Q: What does r2SCAN give for Σ3 (112)[1-10] symmetric tilt grain boundary of CsCl-structured NiAl with substitutional Cl on Ni sites (with 2.49 solute atoms per square nanometre) (remark: the solute changed the boundary's structure)?
A: The shortest Cl-Ni distance is 2.15 Å, the shortest Cl-Al distance is 2.29 Å, the Bader charge of the Cl solute is -1.00 e and the expansion normal to the boundary, relative to the clean one is 0.22 Å.

Q: What does r2SCAN give for an interstitial chlorine atom (Cl_i) in AlNi3 (space group No. 221) (another low site, Cl next to 6 Ni, host Ni displaced off the lattice sites, 1.21 Å from the nearest ideal Ni site) (remark: run without spin, though r2SCAN would give the crystal moments)?
A: The shortest Cl-Ni distance is 1.99 Å.

Q: What does r2SCAN give for the MnP-type NiSi (110) twin boundary with Cl in place of Si (with 1.47 solute atoms per square nanometre)?
A: The shortest Cl-Ni distance is 2.25 Å, the shortest Cl-Si distance is 2.82 Å, the Bader charge of the Cl solute is -0.58 e and the expansion normal to the boundary, relative to the clean one is 0.08 Å.